We ran r²SCANh on YInS₂ in R3m, #160 and found that its calculated minimum direct band gap is 2.767 eV.
When TaVIr₂O₈ in Immm, #71 ((001) in-plane biaxial strain of -0.5%) is calculated with N12, the density of states N(E) averaged over approximately E_F ± 0.4 eV is 0.486 states/eV per atom, the largest atomic spin magnetic moment is 0.000 μ_B, the total energy per atom referenced to zero strain is 1.335 meV atom⁻¹ and the average in-plane stress (σ_xx + σ_yy)/2 (tensile > 0) is -3.574 GPa.
When MgCdHgTe₃ in Imm2, #44 is calculated with GGA-PBEsol, the ΔH_f is -0.44 eV atom⁻¹.
We ran HSE06 hybrid DFT on TiRhAs in F-43m and found that its a-axis length is 5.823 Å, its ρ is 7.592 g/cm3, its ⟨d_NN⟩ is 2.521 Å, its shortest Ti–neighbor distance in the first coordination shell is 2.521 Å and its maximum first-shell Ti–neighbour separation r_max is 2.521 Å.
When Hf₂SSe₂Te in P3m1, #156 is calculated with HSE06+D3(BJ) (remark: without LO-TO splitting), the maximum zone-center phonon frequency (no LO-TO splitting) is 311 cm^-1.
When HfTaCd in P4/nmm, #129 is calculated with DFT-LDA, the volume is 18.9 Å³ per atom.
We ran HSE06 hybrid DFT on SrPdAuSiGe in C2, #5 and found that its volume is 19.8 Å³ per atom.
We ran GGA-PBEsol on Hf₂TiNbN in P4/mmm, #123 and found that its bulk modulus B is 177 GPa.
We ran HSE06 hybrid DFT on Mg₂Sc₂N₂SO in I4/mmm, #139 and found that its electron effective mass is 0.33 mₑ.
We ran GGA-PBEsol on Na₂CdBr₄ in Cmmm, #65 (remark: without LO-TO splitting) and found that its maximum zone-center phonon frequency (no LO-TO splitting) is 185 cm^-1.
When Cu₂Hg₂Sc₂TeS₅ in P1, #1 is calculated with r2SCAN meta-GGA, the lowest zone-center optical phonon frequency (negative if imaginary) is 27.72 cm^-1.
When Ti₂IrSi₅ in C222, #21 is calculated with PET-OMat-S (machine-learned potential), the lowest zone-center optical phonon frequency (negative if imaginary) is 101.8 cm^-1.
When SnZrGe₂O₇ in C2, #5 is calculated with GGA-PBEsol, the mean clamped-ion dielectric constant is 4.622 and the n_∞ (orientational average) is 2.150.
We ran GFN1-xTB (tight binding) on Pt₈Ag in I4/mmm, #139 (in the unit cell of Pt₈Cu) (remark: without LO-TO splitting) and found that its maximum zone-center phonon frequency (no LO-TO splitting) is 167 cm^-1.
We ran HSE06 hybrid DFT on TaZrMo4 in F-43m and found that its density of states N(E) averaged over approximately E_F ± 0.2 eV is 0.430 states/eV per atom, its VRH shear modulus G is 76.06 GPa, its E_VRH is 205.8 GPa, its elastic constant C11 is 316.4 GPa, its elastic constant C12 is 191.6 GPa and its elastic constant C44 is 86.82 GPa.
We ran GAM on TiNbZn₆ in P4/mmm, #123 and found that its ΔH_f is -0.11 eV atom⁻¹.